First-principles data

intermetallic Y2GaSn (Amm2) / r²SCAN+rVV10 / heat of formation -0.85 eV/atom
CuGa5Se8 (C2) / r2SCAN meta-GGA / heat of formation -0.66 eV/atom
CaZrGeO5 (P-1) / HSEsol / heat of formation -2.92 eV/atom
intermetallic ZrTaZn6 (P4/mmm) / r2SCAN meta-GGA / heat of formation -0.19 eV/atom